DFT results

Crystal, Case, Theory, Result
reactant adduct in the vapor-phase ligand-exchange step WH3Cl2 + AlH3 → WH4Cl + AlH2Cl, doublet spin state, ωB97X-D3(BJ), length of the W–Cl bond that is cleaved in the reaction 2.26 Å; W-Cl MBO (bond broken on reaction) 1.14; length of the Al–H bond that is cleaved in the reaction 1.73 Å; Al-H MBO (bond broken on reaction) 0.42; W–H distance (bond formed in the reaction) 1.84 Å; MBO of the W–H bond that forms in the reaction 0.51
the gas-phase protolysis WCl6 + HBr → WBrCl5 + HCl, -, ωB97X-D3(BJ), "R_W–Cl (reacting bond in reactant 1) 2.27 Å; W-Cl Mayer BO (reacting bond, reactant 1) 1.17; q(W) (Hirshfeld, reactant 1) 0.57 e; internuclear distance of the reacting H–Br bond in the second reactant 1.42 Å; Mayer's bond order for the reacting hydrogen-bromine bond in the second-listed reactant 0.99"
transition state of the gas-phase protolysis WO2Cl2 + HN(CH3)2 → WO2(N(CH3)2)Cl + HCl, S = 0 pathway, ωB97X-D3(BJ), length of the breaking W–Cl bond 3.07 Å; Mayer bond order of the breaking W–Cl bond 0.24; length of the breaking H–N bond 1.49 Å; Mayer bond order of the breaking H–N bond 0.20; bond-forming W···N distance 2.01 Å; Mayer bond index for the forming W-N bond 0.87
protolytic elimination of HCl from WCl5 + PH3 to form W(PH2)Cl4 in the gas phase, -, ωB97X-D3(BJ), "R_W–Cl (reacting bond in reactant 1) 2.30 Å; W-Cl Mayer BO (reacting bond, reactant 1) 1.10; q(W) (Hirshfeld, reactant 1) 0.51 e; internuclear distance of the reacting H–P bond in the second reactant 1.42 Å; Mayer's bond order for the reacting hydrogen-phosphorus bond in the second-listed reactant 0.98"
vapor-phase conversion of WH(O)2Cl and BH3 into WH2(O)2 and BH2Cl by exchange of ligands, -, ωB97X-D3(BJ), "R_W–Cl (reacting bond in reactant 1) 2.26 Å; W-Cl Mayer BO (reacting bond, reactant 1) 1.08; q(W) (Hirshfeld, reactant 1) 0.77 e; internuclear distance of the reacting B–H bond in the second reactant 1.20 Å; Mayer's bond order for the reacting boron-hydrogen bond in the second-listed reactant 0.98; Hirshfeld atomic charge q(B) in the second reactant 0.18 e"